First-principles data

Crystal	Symmetry	Theory	Remark	Result
Nb3W2V	P4/mmm	SevenNet-0 (machine-learned potential)	-	E_form -0.1 eV atom⁻¹
BaRuCoAs2	I-4m2	MACE-MPA-0 (machine-learned potential)	without LO-TO splitting	maximum zone-center phonon frequency (no LO-TO splitting) 270 1/cm
SrZnAsH	P3m1	DD-PBE0	-	theoretical Eg 1.8 eV
Sr2InBiO6	C2/m	PBEsol	-	ΘD (elastic) 376.0 K